formula; symmetry; functional; shear modulus μ [GPa]; E [GPa]
LuCuO3; Pnma, no. 62; r2SCAN+U+rVV10; 73; 190
NbMn2Co4Sb4; P4/mmm; r2SCAN; 34; 86